1. prereaction complex for the ligand exchange MoO2Br2(g) + Al(CH3)3(g) → MoO2(CH3)Br(g) + Al(CH3)2Br(g), total electron spin 0: ωB97M-V//ωB97X-D3(BJ) (remark: not checked against measurements) enthalpy minus the summed enthalpies of the isolated reactants, all at 298 K -41.3 kJ mol⁻¹
2. Ba2MgIr4Ge4 in Cmcm, r2SCAN structure, axes b < a < c: HSE06 + Boltzmann transport with a constant relaxation time (remark: the same calculation in r2SCAN missed its lab check on Hall coefficients for a constant mean free path; a component's sign depends on the scattering that is assumed; so anisotropic that a polycrystal's value can lie far from the mean) low-field ordinary Hall constant at 295 K for a field applied along the a direction (positive if hole-like) 0.097 ×10⁻¹⁰ m³/C, 295 K ordinary Hall coeff. (low field, B along b, − for electrons, + for holes) -3.77 ×10⁻¹⁰ m³/C, RH (ordinary, B → 0, B ∥ c, T = 295 K, negative if electron-like) 10.8 ×10⁻¹⁰ m³/C, ordinary ⟨RH⟩ (295 K, B → 0, orientation average) 2.38 ×10⁻¹⁰ m³/C
3. polar o-Hf0.5Zr0.5O2 with 6.25% of the cations replaced by Ca and 3.12% of the O sites left vacant as compensation, coherently strained (111) film, -2% biaxial, disorder represented by one Hf15Zr15Ca2O62 quasirandom cell, single ferroelectric domain, 1-axis long, 3-axis parallel to the fluorite-referenced polarization: r2SCAN+rVV10 (remark: not checked against measurements) C11 397 GPa, C22 378 GPa, C33 377 GPa, C23 130 GPa, C13 139 GPa, C12 171 GPa
4. alpha-Ga2O3, W_{i}: r2SCAN Bader charge of the W atom in charge state +6 3.13 e, Bader charge of the W atom in charge state +5 2.76 e, Bader charge of the W atom in charge state +4 2.42 e, Bader charge of the W atom in charge state +3 2.11 e, Bader charge of the W atom in charge state +2 1.65 e
5. bixbyite In2O3, S_{O}, charge +3, spin 1/2, about C1 symmetry, nucleus: O with 4 In at 2.20 to 2.26 Å, 2.78 Å from the atom with the most spin: PBEsol on HSE06 geometries (remark: this charge is never the stable one) ¹⁷O isotropic hyperfine coupling constant -11.2 MHz, A_dip(¹⁷O) (A∥ = A_iso + 2A_dip) -19.5 MHz, ¹⁷O quadrupolar coupling constant CQ -1.81 MHz, site spin magnetisation (Voronoi-cell integration) 0.125 electrons
6. hydroxylated α-Al2O3(0001) surface (15.3 bridging OH nm⁻²), reaction O-H* + O-SiH2Cl* → (O)2SiH2* + HCl (later ligand exchange; following O-H* + SiH2Cl2 → O-SiH2Cl* + HCl; the grafted Si is bonded to one O of the surface), cell cross-section 1.37 nm² parallel to the surface: transition-state theory on ωB97M-V//r2SCAN+rVV10 (remark: r2SCAN+rVV10 missed its lab check on barriers; the products lie above the transition state) decadic logarithm of the kinetic constant for passing over the barrier, k in s⁻¹, at 100 °C 5.5, decadic logarithm of the kinetic constant for passing over the barrier, k in s⁻¹, at 200 °C 6.9, decadic logarithm of the kinetic constant for passing over the barrier, k in s⁻¹, at 300 °C 7.8, decadic logarithm of the kinetic constant for passing over the barrier, k in s⁻¹, at 400 °C 8.5
7. conversion of HCl and Ge(OH)4 to H2O and GeCl(OH)3 in an aqueous medium, 1 M undissociated species in pure water, implicit solvent only: ωB97M-V/SMD//B3LYP-D4 (remark: checked against only a few measurements) free energy of reaction ΔGr (T = 25 °C) -26.3 kJ mol⁻¹, change in electronic energy on reaction -39.6 kJ mol⁻¹
8. amorphous indium gallium zinc oxide (In:Ga:Zn = 1:3:6 in atomic ratio) with interstitial oxygen, at a site where it rests at charge 0 as a peroxide ion, with O bonded to Ga at 1.95 Å, Zn at 2.00 Å, Zn at 2.23 Å, and O bonded to In at 2.31 Å, In at 2.36 Å: r2SCAN (remark: a learned potential made the glass; not checked against measurements, and a related check on crystals missed; a single hole may be bound too weakly; one site in one model; includes a lasting rearrangement of the glass) Ec − ε(-/2-) 1.09 eV, ε(-/2-) − Ev 0.31 eV
9. gaseous MoCl5(SMe2)⁻, triplet, anion of: pentachloro(dimethyl sulfide)molybdenum: ωB97X-D3(BJ) zero-point vibrational energy (ZPVE) 2.308 eV
10. reaction RuO(PhEt)* → RuO* + PhEt* on Ru(0001), PhEt: ethylbenzene: harmonic transition-state theory on rev-vdW-DF2 (remark: this method missed its lab check on barriers; DFT didn't follow the whole path; an earlier saddle may be higher) log10 k_fwd (s⁻¹) at 200 °C 6.6, log10 k_fwd (s⁻¹) at 300 °C 7.7, log10 k_fwd (s⁻¹) at 400 °C 8.4, log10 of the reverse rate constant in s⁻¹ at 300 °C, per site at unit coverages 2.2
11. a-InGaZnO (In:Ga:Zn = 3:1:2), O atom (bonded to 3 In at 2.03 to 2.14 Å), non-defective cell, melt-quench realization 6: r2SCAN (remark: such values missed their lab check; a learned potential made the glass) C_Q(¹⁷O) 5.07 MHz, EFG asymmetry parameter η 0.36
12. in-plane Te divacancy in free-standing monolayer 2H-MoTe2: r2SCAN+rVV10 (remark: not checked against measurements) pair binding energy for neutral pair from neutral constituents (positive means attraction) 0.20 eV
13. a-Ga-Zn-O (cation ratio Ga:Zn = 1:5), Zn atom (bonded to 4 O at 1.96 to 2.02 Å), non-defective cell, melt-quench realization 2: r2SCAN with semicore states (remark: such values missed their lab check; a learned potential made the glass) ⁶⁷Zn quadrupole coupling constant (C_Q) -15.0 MHz
14. the aqueous cleavage of the Si-O bond of Si(OH)3-OSiH3 (a cluster model of SiO2) by H3PO4, 3 further explicit waters, etchant at 1 mol/L, associative path: ωB97M-V/SMD//B3LYP-D4 (remark: this method missed its lab check) free energy of the pre-reaction complex with respect to the isolated reactants at 25 °C 27.3 kJ mol⁻¹, free energy of the Si–O bond-forming transition state TS1 relative to the isolated reactants at 25 °C 48.9 kJ mol⁻¹, G_rel of the 1st intermediate (adduct, T = 25 °C, referenced to separated reactants) 46.4 kJ mol⁻¹, ΔG of the second intermediate vs. separated reactants (adduct, 25 °C) 69.3 kJ mol⁻¹, G_rel of the product complex (25 °C, reference: infinitely separated reactants) 31.4 kJ mol⁻¹
15. wurtzite BeO, H_{i}, 1E20 defects/cc, defect charge +1, free-carrier scattering off: HSE06 (partly with r2SCAN force constants) + T-matrix and Boltzmann transport (remark: the same calculation in r2SCAN missed its lab check on dopants that give free carriers; the defect's scattering is probably a little low; rough, as an atom is too loosely held to be harmonic) lattice thermal conductivity perpendicular to the c axis at 300 K 183 W m⁻¹ K⁻¹, lattice thermal conductivity along the c axis at 300 K 169 W m⁻¹ K⁻¹
16. gas-phase reaction BiMe2(OH) → BiMe2 + OH: r2SCAN-D4//PBE0-D3(BJ) (remark: not checked against measurements) bond strength as the dissociation enthalpy at T = 298 K 299.7 kJ mol⁻¹
17. gaseous TeF6⁺, doublet, cation of: tellurium hexafluoride: ωB97X-D3(BJ) stockholder (Hirshfeld) charge on Te 1.10 e, minimum Hirshfeld charge on a single F atom -0.07 e, most positive F net atomic charge by Hirshfeld partitioning 0.21 e, Hirshfeld atomic spin population of tellurium 0.01, lowest Hirshfeld atomic spin density among the F atoms 0.00, highest Hirshfeld spin population among the fluorine atoms 0.99
18. amorphous In-Ga-Zn oxide (In:Ga:Zn = 2:1:2), Zn atom (neighbours O at 1.91, 1.92, 1.95 and 1.98 Å; nearest metal Zn at 2.81 Å; 2.4 Å from the defect) at interstitial H (charge +1; as a hydroxyl; nearest metals Zn at 2.4 Å, In at 2.5 Å, Ga at 2.5 Å, Ga at 2.5 Å and Zn at 2.6 Å): HSE06 ΔSCF on r2SCAN geometries (remark: not checked against measurements; a learned potential made the glass; without the cell's charged background, about 0.2 eV higher per unit of positive charge) XPS chemical shift ΔEb of the Zn 2p level relative to its mean in the defect-free film 0.05 eV
19. amorphous In-Ga-Zn oxide (In:Ga:Zn = 5:1:6), H atom (neighbours Zn at 1.62 Å (which has 3 O), In at 2.04 Å (5 O); nearest O at 2.71 and 2.83 Å) at interstitial H (charge -1; as H on metal; nearest metals Zn at 1.6 Å, In at 2.0 Å, Zn at 3.0 Å, Ga at 3.1 Å and Zn at 3.2 Å): r2SCAN (remark: such values missed their lab check, which had only other elements; a learned potential made the glass; usually not the lowest form at this charge) electric quadrupole coupling constant C_Q of the ²H nucleus 0.069 MHz, EFG asymmetry parameter η 0.14
20. amorphous SiO2 with 4.1 OH per nm², etch step (*O)SiF3 + HF(g) + NH3(g) → *OH + NH3(g) + SiF4(g) (HF breaking the last Si-O back bond, with NH3 as the proton's relay; once the site has reacted with 2 HF), at a site where one Si atom starts bonded to F at 1.56, F at 1.57, F at 1.57, O at 1.60 Å, 1.45 nm² cell: rev-vdW-DF2//r2SCAN+rVV10 (remark: not checked against measurements; one patch of a glass that a learned potential made; one site of one small amorphous model; the surface is metastable, as it has a lower form) coadsorption energy of the two molecules before reaction (negative = bound) -1.29 eV, net reaction energy including product desorption, relative to the separated reactants -0.26 eV, ΔE_rxn (separated reactants → adsorbed products, before desorption) -1.09 eV, desorption energy (E_des) of both product molecules 0.83 eV
21. 2H-WS2 in P63/mmc, Ta on W's site, 2H polytype, at the measured lattice, charge -1, atom: W with 6 S at 2.40 to 2.41 Å, 3.2 Å from the defect: r2SCAN ground-state partial charge on tungsten from Bader analysis 1.32 e, change in W Bader charge relative to the perfect crystal -0.04 e
22. aqueous Si–N hydrolysis assisted by H3PO4 at the SiH-NH corner site of a Si4(NH)6 cage cluster model of silicon nitride with the remaining corners capped by H, microsolvated by 3 extra waters, 1 mol/L etchant, associative route: r2SCAN-D4/SMD//B3LYP-D4 (remark: this method missed its lab check) free energy of the pre-reaction complex with respect to the isolated reactants at 25 °C -7.0 kJ mol⁻¹, free energy of the adduct intermediate relative to the isolated reactants at 25 °C -16.9 kJ mol⁻¹, G_rel of the product complex (25 °C, reference: infinitely separated reactants) -130.0 kJ mol⁻¹
23. amorphous MoO3 slab with a surface OH density of 4.1 per nm², modeling the native oxide on molybdenum, reaction MoOF4 → MoOF3* + F*, cell footprint 1.46 nm²: r2SCAN+rVV10 (remark: this method missed its lab check on barriers; from a constrained structure, not a true saddle; one patch of a glass that a learned potential made) activation energy from the adsorbed state 1.21 eV, energy of the transition state with respect to the separated reactants 0.15 eV
24. bare Mo(110) slab, Cl atom (bonded to Mo, and to 2 Mo of the surface) of intact adsorbed MoO2Cl2, 0.89 nm⁻² coverage: r2SCAN ΔSCF on r2SCAN+rVV10 geometries (remark: its lab check passed, but had no case like this; partly dissociated, with a bond stretched by over 18%; at best metastable, as a reacted form is lower) binding energy Eb of the chlorine 2p3/2 level with respect to the Fermi energy after calibration to one experimental line 198.89 eV